Calculated properties

| Crystal | Symmetry | Case | Theory | Remark | Result |
|---|---|---|---|---|---|
| carbon | - | N_{C} in a sheet, 1 in 32 | PBE+D4 | doubtful: the moment doesn't fit the electron count, so bands are partly filled on this k-mesh | net spin moment of the cell 0.555 μB; largest spin moment on one atom 0.068 μB |
| Cd₄S₃Se | #166 | - | r2SCAN | - | density of states within about 0.4 eV of the Fermi level 0.041 states/eV per atom |